cubic TaMgSr2O6 in Fm-3m, no. 225 by r²SCAN → σ_abs/V for a small spherical nanoparticle in water at λ = 400–700 nm 0.74 μm²/μm³, σ_abs/V for a small spherical nanoparticle in water at λ = 700–1350 nm 16 μm²/μm³
Sr2FeGaO5 in Cmc21 by r2SCAN+U → 11 component of the elastic stiffness tensor in Voigt notation 234 GPa, 12 component of the elastic stiffness tensor in Voigt notation 74.7 GPa, 13 component of the elastic stiffness tensor in Voigt notation 55.1 GPa, 22 component of the elastic stiffness tensor in Voigt notation 128 GPa, 23 component of the elastic stiffness tensor in Voigt notation 88.6 GPa, 33 component of the elastic stiffness tensor in Voigt notation 135 GPa
Zr3AgO in Cmcm by r²SCAN → average QTAIM charge of Zr 1.11 e, average QTAIM charge of Ag -1.80 e, average QTAIM charge of O -1.52 e
monoclinic VHfO4F in C2/m, no. 12 by r2SCAN shifted to the HSE06 gap → b-axis refractive index at 589 nm 1.97, n (λ = 589 nm, E at 3° to a) 2.07, refractive index at 589 nm nearly normal to the ab plane 2.13
tetragonal CrAgTeF2 in P4/mmm, no. 123 by r²SCAN → enthalpy of formation -1.7 eV per atom
monoclinic InAg3S3 in P21/c, no. 14 by r²SCAN → shortest In–S bond length 2.42 Å, shortest Ag–S bond length 2.45 Å
BaCuPo2O7 in Ama2 by r²SCAN → net magnetization 0.0 μ_B/atom
rhombohedral Ga2NaCsCl8 in R-3, no. 148 by r2SCAN+rVV10 → n(Cs 5p) per atom summed over filled states 6.0, normalized first moment of the occupied Cs 5p projected density of states about the VBM -5.47 eV, n(Ga 4s) per atom summed over filled states 0.8, normalized first moment of the occupied Ga 4s projected density of states about the VBM -7.30 eV, n(Ga 4p) per atom summed over filled states 1.5, n(Cl 3p) per atom summed over filled states 5.5
tetragonal Zn2Ir2Co2TaHf in P-4m2, no. 115 by r²SCAN → plasma frequency 3.69 eV, RMS Fermi velocity 5.34 ×10⁵ m/s, bulk resistivity × electron mean free path 20.4 ×10⁻¹⁶ Ω m², lowest plasma frequency ω_p 3.66 eV, largest principal plasma frequency 3.75 eV, resistivity–mean free path product along the best axis 20.3 ×10⁻¹⁶ Ω m²
orthorhombic NiGdGe2 in Cmcm, no. 63 by r²SCAN → n(Gd 5d) per atom summed over filled states 2.2, occupied Gd 5d band center relative to the Fermi level -2.89 eV, n(Gd 4f) per atom summed over filled states 7.1, occupied Gd 4f band center relative to the Fermi level -5.49 eV, n(Ni 3d) per atom summed over filled states 8.9, occupied Ni 3d band center relative to the Fermi level -2.39 eV
monoclinic MnTlNa2F8 in C2/m, no. 12 by r2SCAN+U → VB effective density of states at 300 K 1.2e+21 per cm³, separation of the two highest valence bands in the VBM spin channel 1.22 eV, E_VBM − E_VBM(opposite spin) 1.62 eV
tetragonal GaZn3Cu4Sr2 in P-4m2, no. 115 by r²SCAN → atomic volume 19 Å³/atom